First-principles data

Al0.25Ga0.75N/GaN(0001) with the Al0.25Ga0.75N coherently strained to the substrate, N atom (bonded to 3 Ga at 1.86 to 2.02 Å and 1 Al at 1.91 Å; 3.2 Å from the defect's centre; 6.0 Å into the Al0.25Ga0.75N from the interface at the Ga face (0001) of GaN) at an N vacancy (charge +3; 6.1 Å into the Al0.25Ga0.75N from the interface at the Ga face (0001) of GaN) in a stack by HSE06 ΔSCF (remark: atoms' shifts narrowly missed their lab check; one small model of the interface; the alloy is an ordered stand-in) -> N 1s core-level shift (CLS) referenced to the same atom in the defect-free cell 1.33 eV
β-Si3N4(0001) with 6.0 OH and 6.0 NH per nm², N atom (in C11H24HfN3; bonded to 2 C and Hf; N-C 1.45 Å, N-Hf 2.03 Å) of reacted HfCp(NMe2)3 (turned into C11H24HfN3 (with H from the slab, on O)), coverage 0.67 per nm² by r2SCAN ΔSCF on r2SCAN+rVV10 geometries (remark: not checked against measurements; the surface is metastable, as it has a lower form; other products may be lower) -> N 1s binding-energy shift relative to gas-phase HfCp(NMe2)3 (N bonded to 2 C and Hf), averaged over 3 atoms of this kind 0.05 eV, initial-state contribution to the N 1s core-level binding-energy shift relative to N bonded to 2 C and Hf in gaseous HfCp(NMe2)3, averaged over 3 such atoms 0.92 eV, final-state (screening) part of the N 1s shift relative to N bonded to 2 C and Hf in gaseous HfCp(NMe2)3, a mean over 3 such atoms -0.87 eV
adsorbate-free Mo(110), N atom (bonded to H, C and Si, and to Mo of the surface; one of 2 alike) of intact adsorbed SiH2(NHtBu)2, surface coverage 0.65 nm⁻² by PBEsol ΔSCF on r2SCAN+rVV10 geometries (remark: not checked against measurements; at best metastable, as a reacted form is lower) -> core-level N 1s binding-energy shift (relative to N bonded to H, C and Si in gaseous SiH2(NHtBu)2, after adding the adsorbate-free surface's work function) -0.06 eV
bare RuAl(110), N atom (bonded to 2 C and Ta, and to Ru of the surface; one of 2 alike) of intact adsorbed Ta(NMe2)5, coverage 1.00 per nm² by PBEsol ΔSCF on r2SCAN+rVV10 geometries (remark: not checked against measurements; at best metastable, as a reacted form is lower) -> core-level N 1s binding-energy shift (relative to N bonded to 2 C and Ta in gaseous Ta(NMe2)5, a mean over 5 such atoms, after adding the adsorbate-free surface's work function) 0.46 eV
α-cristobalite SiO2(101) surface with 2.4 OSi(CH3)3 and 2.4 OH groups per nm², N atom (in a molecule with no bond to the surface; bonded to C and W; one of 2 alike) of intact adsorbed W(NtBu)2(NMe2)2, surface coverage 0.61 nm⁻² by PBEsol ΔSCF on r2SCAN+rVV10 geometries (remark: not checked against measurements; one of several forms of this termination) -> core-level N 1s binding-energy shift (relative to N bonded to C and W in gaseous W(NtBu)2(NMe2)2) -0.80 eV
wurtzite AlN [P63mc], Ga on Al's site next to interstitial N, charge -3, atom: N with 5 Al at 1.77 to 2.03 Å, part of the defect by PBEsol ΔSCF on r2SCAN geometries (remark: such values missed their lab check) -> N 1s binding energy shift with respect to the pristine bulk -3.54 eV
hydroxylated alpha-phase Al2O3 (0001) with 15.3 × 10¹⁴ bridging OH groups per cm², N atom (in a molecule with no bond to the surface; bonded to 2 C and Hf; accepting an H bond from O; one of 4 alike) of intact adsorbed Hf(NEtMe)4, surface coverage 0.73 nm⁻² by PBEsol ΔSCF on r2SCAN+rVV10 geometries (remark: not checked against measurements) -> N 1s core-level shift relative to N bonded to 2 C and one Hf in gas-phase Hf(NEtMe)4 -0.55 eV
(0001) surface of ruthenium with every fcc hollow occupied by one hydrogen atom, N atom (bonded to 2 C and Al) of intact adsorbed Al(NMe2)3, surface coverage 0.99 nm⁻² by r2SCAN ΔSCF on r2SCAN+rVV10 geometries (remark: not checked against measurements; a bond of the surface opens; the hole is probably overscreened in this small cell) -> core-level N 1s binding-energy shift (relative to N bonded to 2 C and Al in gaseous Al(NMe2)3, after adding the adsorbate-free surface's work function) -1.17 eV, final-state (screening) part of the N 1s shift (relative to N bonded to 2 C and Al in gaseous Al(NMe2)3, after adding the adsorbate-free surface's work function) -1.64 eV
fluorinated m-HfO2(-111) slab with 18.3 F atoms per nm² of surface, N atom (bonded to 2 C and Ta, and to Hf of the surface; N-C 1.48 to 1.49 Å, N-Ta 2.26 Å, N-surface Hf 2.28 Å) of intact adsorbed Ta(NMe2)5, surface coverage 0.76 nm⁻² by PBEsol ΔSCF on r2SCAN+rVV10 geometries (remark: not checked against measurements; the surface is metastable, as it has a lower form; a bond of the surface opens) -> core-level N 1s binding-energy shift relative to N bonded to 2 C and Ta in gaseous Ta(NMe2)5, a mean over 5 such atoms 2.51 eV
adsorbate-free Pd(111), N atom (in H3N2; bonded to H and N, and to Pd of the surface) of the adsorbed product of the step N2H4 → NHNH2* + H* (N2H4 dissociates at a bond to H), surface coverage 0.95 nm⁻² by RPBE ΔSCF on r2SCAN+rVV10 geometries (remark: not checked against measurements; the product may have lower forms) -> EB(N 1s) + Φ(adsorbate-free surface) − EB(N 1s, N bonded to 2 H and N in N2H4 gas) -2.78 eV
adsorbate-free Cu(100), N atom (bonded to 5 Cu of the surface) of adsorbed atomic N, surface coverage 0.99 nm⁻² by RPBE ΔSCF on r2SCAN+rVV10 geometries (remark: not checked against measurements) -> work-function-corrected N 1s binding energy shift vs. N with 3 bonded H neighbours in NH3 vapour (Φ of the adsorbate-free surface added) -4.68 eV
bare GaAs(110), N atom (bonded to 2 H and N, and to Ga of the surface) of intact adsorbed N2H4, coverage 0.74 per nm² by r2SCAN ΔSCF on r2SCAN+rVV10 geometries (remark: not checked against measurements) -> ΔEB(N 1s) relative to N coordinated by 2 H and one N in N2H4 gas -0.17 eV, initial-state N 1s CLS vs. N with 2 H and one N as nearest neighbors in N2H4 vapor 2.71 eV, relaxation contribution to the N 1s chemical shift, referenced to nitrogen bonded to 2 H and one N in the free N2H4 molecule -2.88 eV